Compound; Case; Theory; Remark; Transition-state energy (relative to the separated reactants) [eV]
α-cristobalite SiO₂(101) terminated by 4.9 non-geminal single silanol groups per nm²; reaction O-H* + Co(acac)2 → O-Co(acac)* + Hacac (first ligand exchange), in-plane supercell area 1.63 nm²; r2SCAN+rVV10; "this method missed its lab check on barriers; a structure isn't fully relaxed"; -0.92